reduced-density amorphous InGaZnO4 (ρ = 5.24 g cm⁻³), O atom (neighbours Ga at 1.86 Å (which has 4 O), Ga at 1.92 Å (5 O), In at 2.09 Å (4 O); 2.96 Å from the defect) at an O vacancy holding one H (charge +1; as H on metal; the missing O was bonded to 2 In and 2 Zn; nearest metals Zn at 1.7 Å, In at 2.3 Å, Zn at 2.4 Å, In at 2.8 Å and Zn at 4.3 Å) by r2SCAN ΔSCF (remark: not checked against measurements; a learned potential made the glass; includes a lasting rearrangement of the glass; without the cell's charged background, about 0.2 eV higher per unit of positive charge) -> O 1s core-level binding energy shift relative to the O average in the defect-free film -0.27 eV
alpha-quartz silica [P3221, no. 154], carbon replacing oxygen (C_O), total magnetic moment 0 μB for q = +2 and 1 μB for q = +1 by DFT (r2SCAN) (remark: one charge is never the lowest (negative U); such barriers missed their lab check, and real ones can be far lower) -> Marcus barrier for electron capture in charge state +2 2.47 eV, E_b,p (classical, CC diagram, q = +1 before capture) 0.00 eV, Marcus barrier height for hole trapping at the defect with charge +1 0.00 eV